Calculated properties

r²SCAN gives Sc8CP3Se3 [R-3m] a field gradient Vzz (C) of 0.10 ×10²¹ V/m², a field gradient's asymmetry (C) of 0.00, a field gradient Vzz (P) of 0.73 ×10²¹ V/m², a field gradient's asymmetry (P) of 0.82, a field gradient Vzz (Se) of 1.93 ×10²¹ V/m² and a field gradient's asymmetry (Se) of 0.09.